Task: estimate the rev-vdW-DF2//r2SCAN+rVV10 result for the reaction Al* + SiF4(g) → [1 Si in Al's place, with 1 F adsorbed]* + AlF3(g) at a top Al atom (originally bonded to 3 O) on adsorbate-free α-Al$_{2}$O$_{3}$(0001) (periodic surface cell, 1.37 nm² in area) (remark: not checked against measurements).
Answer: reaction energy ΔE of the surface conversion -0.90 eV

Q: What does scalar-relativistic LDA give for the Sc + Br system (two neutral atoms in free space) (lowest-lying state found, unrestricted orbitals) (remark: unlike r2SCAN's)?
A: The N↑ − N↓ at 1 Å separation is 2, the N↑ − N↓ at 1.1 Å separation is 2, the N↑ − N↓ at 1.2 Å separation is 2, the N↑ − N↓ at 1.3 Å separation is 0.00, the N↑ − N↓ at 2 Å separation is 0.00 and the N↑ − N↓ at 2.2 Å separation is 0.00.

Task: estimate the r2SCAN meta-GGA result for the recoil ejection of Cl from the surface of Cl-passivated 2×1 Si(100) surface with each dimer atom capped by a single Cl (kick 50° from the outward normal at a random open azimuth to the Cl atom, which has 1 Cl-Si bond to the surface and is outermost, 1.18 nm² cell at 0 K) (remark: Bader's method divides the host's own bonds unreliably).
Answer: average Bader charge on the bonded Si neighbours prior to recoil 0.67 e

Task: estimate the r2SCAN+rVV10 result for the reaction Si-H + HBr → Si-Br + H2 of one molecule with one Si-H bond in hydrogenated amorphous SiCN with 39 atomic percent hydrogen (simulated as Si$_{36}$N$_{22}$C$_{28}$H$_{54}$) (at one 1.47 Å bond picked as typical, with the attacked Si bonded to 1 H and 3 N, and the leaving H to 1 Si, in the product) (remark: the glass is a bond-switching model).
Answer: net Bader charge of the silicon atom under attack 2.98 e and QTAIM charge of the molecule's Br atom -0.70 e

Q: What does r2SCAN meta-GGA give for Ge diffusing interstitially in MoSi$_{2}$ (moly disilicide) in I4/mmm, #139 (remark: not checked against measurements; may not be converged with the cell's size; a lower, disordered structure isn't counted)?
A: The solution energy at the highest saddle point, relative to bulk Ge is 6.89 eV.

Task: estimate the r2SCAN meta-GGA result for planar-constrained hexagonal h-AlN with 8.33% of the cations replaced by Lu (on a wurtzite-phase (0001) template at +3% epitaxial strain, single quasirandom Al$_{44}$Lu$_{4}$N$_{48}$ supercell) (remark: not checked against measurements).
Answer: a-axis length 3.255 Å and c-axis length 4.336 Å

Task: estimate the optB86b-vdW on r2SCAN geometries result for Sn diffusing interstitially in TiSi$_{2}$ (titanium disilicide) in Fddd, #70 (lattice parameters a < b < c) (remark: not checked against measurements).
Answer: E$_{m}$ along [10$\bar{1}$] 1.61 eV, migration barrier in all three dimensions 1.81 eV, solution energy at the highest saddle point, relative to bulk Sn 5.15 eV, energy of the true interstitial relative to the lowest-energy configuration, in which it occupies a host site 2.99 eV and diffusion barrier between interstitial sites, excluding paths that rest on a host atom's site 2.14 eV

Task: estimate the LAK on r2SCAN geometries result for an O atom (bonded to 3 In and 1 Zn; 3.24 Å from the defect) at interstitial H (charge +1; as a hydroxyl; nearest metals Zn at 2.3 Å, In at 2.4 Å, Ga at 2.5 Å, Zn at 2.7 Å and In at 3.0 Å) in amorphous In-Ga-Zn oxide (In:Ga:Zn = 4:2:3) (remark: such values missed their lab check; a learned potential made the glass; includes a lasting rearrangement of the glass).
Answer: oxygen-17 quadrupolar coupling C_Q 2.48 MHz

Q: What does ωB97M-V//r2SCAN+rVV10 give for the ligand transfer F* + BCl3 → Cl* + BFCl2, which hands Cl to a top Si atom (originally bonded to 3 N and 1 F) on β-Si$_{3}$N$_{4}$(0001) facet functionalized with F at 6.0/nm² and NH at 6.0/nm² (periodic surface cell, 1.50 nm² in area) (remark: r2SCAN+rVV10 missed its lab check on barriers)?
A: The intrinsic activation energy (relative to the adsorbed reactant) is 1.55 eV, the transition-state energy vs. reactants at infinite separation is 1.14 eV, the backward barrier from the adsorbed product state is 1.45 eV and the effective barrier including desorption, defined as the largest rise from any state to a later state is 1.55 eV.

Task: estimate the transition-state theory on optB88-vdW//r2SCAN+rVV10 result for the reaction O-[C3H9Si]* + Hf(OtBu)4 → O-Hf(OtBu)3* + [C3H9Si]OtBu (Hf(OtBu)4 = tetrakis(tert-butoxo)hafnium) at a full inhibitor layer of (dimethylamino)trimethylsilane (bound by SiMe3(NMe2) + H* → SiC3H9* + C2H7N; 2.5 per nm²) on non-crystalline HfO$_{2}$ with 6.7 surface OH groups per square nanometer (supercell area 1.19 nm², p$_{gas}$ = 10 Pa) (remark: not checked against measurements; crowded by its periodic images; one patch of a glass that a learned potential made; with estimated vibrations).
Answer: log10 of the rate constant from the adsorbed state in s⁻¹ at 250 °C -10.5

Task: estimate the HSE06-D3(BJ)//r2SCAN+rVV10 result for bis(ethylcyclopentadienyl)ruthenium adsorbed on a full inhibitor layer of 1,3-dimethylimidazol-2-ylidene (bound by IMe + H* → C5H9N2*; 0.7 per nm²) on methylated amorphous SiO$_{2}$ as a model for SiOCH, with 2.8 Si–CH$_{3}$ nm⁻² and 1.4 OH nm⁻² (1.45 nm² of surface per supercell) (remark: not checked against measurements; one patch of a glass that a learned potential made; the slab may have a lower form).
Answer: adsorption energy for molecular (undissociated) adsorption, negative if favourable -0.99 eV

Q: What does LDA on r2SCAN+rVV10 geometries give for the 180° domain wall on (11-20) in wurtzite Al0.750In0.250N (the armchair inversion boundary, one random arrangement of 240 sites) (remark: not checked against measurements)?
A: The domain wall formation energy per unit area is 312 mJ/m² and the mean E$_{b}$ for domain wall motion by one step, wall kept flat is 281 mJ/m².

Task: estimate the PBEsol (partly with r2SCAN force constants) + T-matrix and Boltzmann transport result for a vanadium-on-Zn substitution in wurtzite zinc monoxide (q = +3, defect density 1×10²⁰ cm⁻³, without phonon-carrier scattering, orientational average) (remark: the same calculation in r2SCAN missed its lab check on dopants that give free carriers).
Answer: lattice thermal conductivity at room temperature with defect scattering from the mass difference only 45.7 W/(m·K)

Task: estimate the r2SCAN meta-GGA result for an O atom (bonded to 2 Ga; to 1 In and 2 Ga without the defect; 2.48 Å from the defect) at an O vacancy (charge +2; the missing O was bonded to 1 In and 1 Ga; nearest metals In at 2.4 Å, Ga at 2.5 Å, In at 3.0 Å, Ga at 3.3 Å and Zn at 3.3 Å) in amorphous InGaZnO4 of low density (4.75 g/cm³) (remark: not checked against measurements; a learned potential made the glass; includes a lasting rearrangement of the glass; without the cell's charged background, about 0.2 eV higher per unit of positive charge; with the core hole its sign may differ).
Answer: ΔE$_{B}$(O 1s, initial state) with respect to the pristine-film O average 0.30 eV and initial-state ΔBE(O 1s) vs. the same atom without the defect -0.01 eV

Task: estimate the PBE0-D3(BJ)//ωB97X-D3(BJ) result for the appearance of F⁺ from gaseous ReOF$_{2}$ under electron impact (co-products: ReOF + 2 e⁻) (remark: not checked against measurements).
Answer: 0 K thermochemical threshold energy 22.82 eV

Task: estimate the DD-PBE0 on r2SCAN+rVV10 geometries result for anatase TiO2 ((100) film at -0.5% biaxial strain, space group Imma) (remark: not checked against measurements).
Answer: calculated band gap 3.5 eV